- 3R-CaGe₂ (R-3m): DFT (LDA) V/N 23 Å3/atom
- ZrWTa₂Se₈ (P-6m2): vdW-DF3-opt1 calculated E_gap 0.0 eV
- Mg₆Si₂NF (Fm-3m), under biaxial strain of +0.8% in the (111) plane: DFT-r2SCAN V/N 16 Å3/atom
- GaRu₃ (Pm-3m), fixed Fe₃Ga cell: DFT-r2SCAN bulk modulus 471 GPa
- NiMoTi₂ (P4/mmm): DFT-PBEsol density of states within about 0.2 eV of the Fermi energy 0.915 states/eV per atom, average electron speed at the Fermi level 2.944 10⁵ m/s, isotropic shear modulus μ (Hill approximation) 49.33 GPa, E_VRH 135.3 GPa, elastic modulus C11 252.0 GPa, elastic modulus C12 169.0 GPa
- GePbC₂ (P3m1): DFT-PBEsol density of states within about 0.4 eV of the Fermi energy 0.127 states/eV per atom
- Al2NP (R3m): DFT (LDA) spectral reflectance at 589 nm 25.60 %, n at 589 nm 3.034, imaginary part of the refractive index at 589 nm 0.199, n at 193 nm 2.190, imaginary part of the refractive index at 193 nm 2.131
- Pd₆ScGe₂ (P-62m), fixed ScPd₆Sn₂ cell: DFT (LDA) density of states within about 0.2 eV of the Fermi energy 0.361 states/eV per atom
- Fe4Co3NiB4 (Amm2): PBEsol+DMFT maximum PM-phase persistent d-shell moment 1.125 μ_B, largest instantaneous d-shell magnetic moment 2.049 μ_B, ratio of the quasiparticle effective mass to the band mass 2.177
- Al₃InNAs₃ (Pmm2): DFT-r2SCAN bulk modulus 87 GPa
- ScHf₃Ge₄Sb₄ (Amm2): PET-OMat-S (machine-learned potential) energy relative to the I4mm ordering 1.277 meV/atom
- FeIrLuB₂ (I-4m2): DFT-PBEsol density of states within about 0.2 eV of the Fermi energy 0.677 states/eV per atom
- TlAgO₂ (R-3m): DFT (LDA) density of states within about 0.2 eV of the Fermi energy 0.248 states/eV per atom, average electron speed at the Fermi level 2.308 10⁵ m/s
- Li₇Co (Fm-3m): DFT-PBEsol (remark: not the ground state) mass density 1.403 g cm⁻³, average nearest-neighbor distance ⟨dNN⟩ 2.823 Å, a 7.984 Å, mean distance between the lithium site and the 12 closest atoms 2.823 Å
- Mo2Co3Si (P63/mmc), on the lattice of Mn2Co3Si: HSE12s calculated E_gap 0.0 eV
- UBa₂P₂O₁₀ (C2/m), under biaxial strain of +1.5% in the (100) plane: DD-PBE0 calculated E_gap 6.3 eV
- Li₈SF₆ (R-3): DFT-PBEsol calculated Eg^dir 4.908 eV
- ZnBiPTe (R-3m): HSEsol calculated Eg^dir 0.915 eV
- VNbCaO₆ (Cm): r²SCAN+rVV10 strong-absorption onset (α = 10 μm⁻¹) 3.073 eV, spectral reflectance at 589 nm 17.12 %, n at 589 nm 2.412, imaginary part of the refractive index at 589 nm 0.000, n at 193 nm 2.031, imaginary part of the refractive index at 193 nm 1.254
- InBPSb (P3m1): BEEF-vdW (remark: without LO-TO splitting) top zone-centre optical mode 638 cm-1
- LuOH (R-3m): DFT-PBEsol E_f -2.3 eV atom⁻¹
- VSnS3Se (P3m1): HSE06+D3(BJ) V/N 19 Å3/atom
- NiPtCoSi₃ (Pmm2), under biaxial strain of +0.5% in the (100) plane: PET-OMat-S (machine-learned potential) (remark: doubtful: it relaxed to a cell whose proportions differ from the given one's by over 8%) V/N 14 Å3/atom
- HfNb2TiO8 (P2/m): SCAN density of states within about 0.4 eV of the Fermi energy 0.336 states/eV per atom, spin polarisation near the Fermi level 71.20 %, largest local magnetic moment (spin contribution) 0.654 μ_B